Simulation summary

crystal  symmetry  system  theory  remark  result
Sr + Zr system (two neutral atoms in free space)  -  b = 0 trajectory on the lowest electronic state found, as a function of relative translational energy  scalar-relativistic MP2  not checked against measurements; less sure, as one determinant describes the pair poorly  internuclear separation at closest approach for E = 1 eV 2.493 Å
SiC  No. 216  30-degree Shockley partial, Burgers vector 1/6⟨112⟩, line along ⟨110⟩, glide plane (111), core structure: shuffle set, without the glide set's core column, dipole array with cores 14 Å apart  r²SCAN  this method missed its lab check; the cell has little or no gap, so it may not be converged; the structures' cores lie at unlike spacings  average excess core energy per unit length of the C and Si cores over the most stable r2SCAN structure 0.852 eV/Å
aqueous conversion of [GeF(OH)3(H2O)] (trigonal bipyramidal, singlet) to [GeF(OH)3(H2O)2] (octahedral, singlet)  -  mass-balanced with liquid-phase water  ωB97M-V/SMD//B3LYP-D4 with 12 explicit outer waters and a learned potential's vibrations  not checked against measurements; unsure by about 10 kJ/mol  standard Gibbs free energy change at 25 °C 15.0 kJ mol⁻¹
yttrium-doped Hf0.5Zr0.5O2 in the polar Pca2_1 phase, Y on 6.25% of cation sites with compensating V_O on 1.56% of O sites  -  film orientation (001), +2% biaxial strain, Hf15Zr15Y2O63 simulation cell, one quasi-random structure  LDA  not checked against measurements  calculated electronic band gap (counting any defect levels) 3.34 eV
polar orthorhombic (Pca21) ZrO2 with Ba on 3.12% of the cation sites and Nb on 6.25% of the cation sites  -  stress-free, one quasi-random Zr29Nb2BaO64 cell  r2SCAN+rVV10  not checked against measurements  Hill bulk modulus, B_H 192 GPa; G_VRH 101 GPa
Ru(C2H5)Cl3* dissociation into RuCl3* and C2H5* on Ru(0001)  -  -  RPBE//rev-vdW-DF2  this method puts whole depositions too far uphill  reaction energy E_rxn, non-interacting separate adsorbates 0.29 eV
amorphous In-Ga-Zn oxide (In:Ga:Zn = 4:2:3)  -  In atom (bonded to 5 O; 3.70 Å from the defect) at an O vacancy holding one H (charge +1; as H on metal; the missing O was bonded to 1 In, 1 Ga and 2 Zn; nearest metals Zn at 1.8 Å, Zn at 2.1 Å, In at 2.5 Å, Ga at 2.9 Å and Zn at 3.4 Å)  HSE06 on r2SCAN geometries  such values missed their lab check, which had only other elements; a learned potential made the glass; the sign means little, as η is near 1  C_Q(¹¹⁵In) 156 MHz
amorphous SiO2 surface bearing 4.1 OH groups per nm²  -  reaction [C4H12NSi]* + Ru(C6H6)(chd) → [C4H12NSi]Ru(C6H6)* + chd (Ru(C6H6)(chd) = (benzene)(1,3-cyclohexadiene)ruthenium) at a full inhibitor layer of bis(dimethylamino)dimethylsilane (bound by SiMe2(NMe2)2 + H* → SiC4H12N* + C2H7N; 2.1 per nm²), less one molecule per cell,, 1.45 nm² slab cell, gas phase at 10 Pa  transition-state theory on ωB97M-V//r2SCAN+rVV10  not checked against measurements; a spectator ligand has slipped on or left its metal; an unconfirmed saddle; one patch of a glass that a learned potential made; the reference layer relaxed to a lower form; the slab has a lower form; with estimated vibrations  common logarithm of the net per-site reaction rate in s⁻¹ at 150 °C, competition from other reactions ignored -25.6; common logarithm of the net per-site reaction rate in s⁻¹ at 250 °C, competition from other reactions ignored -21.0; common logarithm of the net per-site reaction rate in s⁻¹ at 350 °C, competition from other reactions ignored -17.8
monoclinic HfO2  P21/c  vacancy of O next to interstitial H, charge -1, on the O site with 4 Hf at 2.14 to 2.25 Å  r²SCAN  -  2-atom average of the O net atomic charge (Bader) at 3.0 Å from the defect center -1.30 e; Bader charge of one O atom 3.1 Å from the defect center (lower value of the 2 types at that distance) -1.37 e; O QTAIM charge (single atom, 3.1 Å from the defect centre, higher-valued of 2 site types there) -1.28 e; q_Bader(Hf) for one atom 3.2 Å from the defect center 2.62 e; 2-atom average of the O net atomic charge (Bader) at 3.3 Å from the defect center -1.36 e; 2-atom average of the O net atomic charge (Bader) at 4.0 Å from the defect center -1.29 e
α-Al2O3  -  Ru_Al, total spin moment of 2 μB in the -3 charge state and 1 μB in the -4 charge state, with a metastable structure in the -3 charge state  HSE06  one charge is never the lowest (negative U); an unsure charge correction; from an extrapolated curve; such values missed their lab check  relaxation energy in charge state -4, from the equilibrium geometry of charge state -3 2.53 eV
ordered Hf0.5Zr0.5O2  No. 2  C_Zr, ordered alloy  r2SCAN with HSE06 band edges  a charge may not be stable; such peaks were too low in GaN  emission maximum assuming radiative hole capture by a center of charge -1 2.18 eV
amorphous mixed oxide of indium, gallium and zinc in the atomic proportions 2:2:1  -  In atom (bonded to 6 O; 3.23 Å from the defect) at interstitial H (charge -1; as H on metal; nearest metals Zn at 1.8 Å, In at 1.8 Å, Ga at 2.5 Å, Ga at 3.1 Å and In at 3.2 Å)  HSE06 on r2SCAN geometries  such values missed their lab check, which had only other elements; a learned potential made the glass; usually not the lowest form at this charge  C_Q(¹¹⁵In) -397 MHz